{"compound": "In4GaP5", "space_group": "Imm2", "system": "-1.2% strain applied along the [001] axis", "method": "LAK", "electron effective mass [m₀]": 0.12}
{"compound": "L10 NiFe", "system": "optimized from a Cmmm geometry", "method": "EAM (force field)", "ΔE (vs. P4/mmm phase) [meV per atom]": 0.00}
{"compound": "Hg4SeTe3", "space_group": "R3m", "system": "-4.5% biaxial (0001) strain at constant perpendicular cell length", "method": "GGA-PBEsol", "mean nearest-neighbour distance [angstrom]": 2.677, "shortest Se–neighbor distance in the first coordination shell [angstrom]": 2.584, "maximum first-shell bond length around selenium [angstrom]": 2.630}
{"compound": "Na2Li2OSe", "space_group": "R-3m", "system": "at the lattice parameters of Na2Li2OTe", "method": "HSE06@PBE", "calculated minimum vertical band gap [eV]": 2.002}
{"compound": "HgZnS2", "space_group": "R3m", "method": "r2SCAN+rVV10", "remark": "doubtful: it includes the strain energy of another functional's geometry", "ΔH_f [eV/atom]": -0.57}
{"compound": "α-cristobalite GeO2", "space_group": "P41212", "method": "GW (G₀W₀@PBE)", "calculated electronic band gap [eV]": 6.03, "observed": "GeO2 (rutile, P42/mnm): band gap 4.68 eV"}
{"compound": "NiCu7", "space_group": "Fm-3m", "system": "biaxially strained by -1% in the (001) plane", "method": "EAM (force field)", "energy relative to the unstrained structure [meV per atom]": 1.010, "average in-plane stress (tensile positive) [GPa]": -1.425}
{"compound": "NbWSe4", "space_group": "Cm", "method": "GFN1-xTB (tight binding)", "volume per atom [Å3/atom]": 17.9}
{"compound": "MnNbAs2", "space_group": "P-3m1", "system": "biaxially strained by -2% in the (0001) plane", "method": "PW91", "net spin moment [μB/atom]": 0.51}
{"compound": "Ga6N5P", "space_group": "Cm", "method": "MACE-MPA-0 (machine-learned potential)", "volume per atom [Å3/atom]": 13.1}
{"compound": "KLaHf2O6", "space_group": "Pmm2", "method": "r²SCAN", "calculated electronic band gap [eV]": 4.14}
{"compound": "Al3P2As", "space_group": "Cm", "method": "GGA-PBEsol", "volume per atom [Å3/atom]": 21.2}
{"compound": "Rb3NbTe4", "space_group": "I-42m", "method": "GGA-PBE", "volume per atom [Å3/atom]": 57.3}
{"compound": "AuCuSn8", "space_group": "C222", "system": "+2% strain applied along the [100] axis", "method": "optB88-vdW", "energy relative to the unstrained structure [meV per atom]": 1.879, "longitudinal stress in uniaxial tension (+) or compression (−) [GPa]": 0.817}
{"compound": "defect chalcopyrite cadmium thioaluminate", "method": "GGA-PBE", "total (electronic + ionic) dielectric constant": 8.2}
{"compound": "GeSnO2", "space_group": "P21/m", "method": "rev-vdW-DF2", "crystal density [g cm⁻³]": 5.663, "mean nearest-neighbour distance [angstrom]": 2.047, "a [angstrom]": 5.803, "b lattice parameter [angstrom]": 4.028, "lattice constant c [angstrom]": 5.914, "β (conventional cell) [°]": 108.7}
{"compound": "ScGaInAlO6", "space_group": "Cm", "system": "+1.6% strain along the [010] axis, no transverse cell relaxation", "method": "GGA-PBEsol", "remark": "doubtful", "direction-averaged hole mass m_h (harmonic mean) [m₀]": 1.984}
{"compound": "D022 titanium trialuminide", "space_group": "I4/mmm", "method": "SevenNet-0 (machine-learned potential)", "ΔH_f [eV/atom]": -0.40, "observed": "formation enthalpy -34 kcal/mol"}
{"compound": "InGaO3", "space_group": "C2/m", "system": "at 4 GPa", "method": "GGA-PBEsol", "remark": "doubtful", "direction-averaged hole mass m_h (harmonic mean) [m₀]": 2.336}
{"compound": "MgCdHF3", "space_group": "Cmcm", "system": "+1.5% biaxial (001) strain at constant perpendicular cell length", "method": "GLLB-SC", "electron effective mass [m₀]": 1.24}
{"compound": "Zr4Cr3N7", "space_group": "C2/m", "method": "r²SCAN", "mean density of states in a window of roughly ±0.4 eV centred on E_F [states/eV per atom]": 0.299, "near-E_F spin polarization [%]": 16.54, "maximum local spin moment [μB]": 3.056}
{"compound": "RuCuAl2", "space_group": "Amm2", "method": "GGA-PBEsol", "maximum first-shell bond length around copper [angstrom]": 3.027}
{"compound": "antiperovskite Mn3GaC", "method": "PET-OMat-S (machine-learned potential)", "incompressibility [GPa]": 155}
{"compound": "2H-tungsten diselenide", "system": "+1.6% strain applied along the [1-100] axis", "method": "PBE+D3(BJ)", "a [angstrom]": 3.315, "lattice constant c [angstrom]": 12.74, "crystal density [g cm⁻³]": 9.452, "mean nearest-neighbour distance [angstrom]": 2.534, "shortest W–neighbor distance in the first coordination shell [angstrom]": 2.534, "maximum first-shell bond length around tungsten [angstrom]": 2.546, "observed": "unstrained WSe2 (2H, P63/mmc): a = 3.282, c = 12.937 Å; unstrained WSe2 (hexagonal, P63/mmc): density 9 g/cm³"}
{"compound": "TaTiSi", "space_group": "F-43m", "method": "MACE-MPA-0 (machine-learned potential)", "lowest ω_opt(Γ) (< 0 if imaginary) [cm-1]": 133.7}
{"compound": "TiAu", "space_group": "Pm-3m", "system": "on the lattice of TiFe", "method": "EAM (force field)", "C11 [GPa]": 338.1, "C12 [GPa]": 347.8, "C44 [GPa]": 141.5}
{"compound": "Ta2Nb2CN3", "space_group": "P4/mmm", "system": "pressurized to 6 GPa", "method": "r²SCAN", "ΔV/V_0 [%]": -1.717}
{"compound": "GeSiO4", "space_group": "F-43m", "method": "RPBE", "calculated minimum vertical band gap [eV]": 3.663}
{"compound": "double perovskite Cs2AgInBr6", "space_group": "Fm-3m", "method": "LDA", "remark": "without LO-TO splitting", "maximum zone-center phonon frequency (no LO-TO splitting) [cm-1]": 186}
{"compound": "W2Mn3Si", "space_group": "P63/mmc", "method": "GGA-PBEsol", "net spin moment [μB/atom]": 0.64}
{"compound": "Li2SbNbO6", "space_group": "R3", "method": "LDA", "direction-averaged hole mass m_h (harmonic mean) [m₀]": 1.905}
{"compound": "Bi2TeI2", "system": "ultrathin sheet", "method": "HSE", "remark": "doubtful: this k-mesh is coarse for a metal", "vacuum work function [eV]": 4.53}